Calculated properties

We ran PBEsol+D3 on Al₂GaZnIn in I4mm, #107 and found that its E_form is 0.06 eV per atom.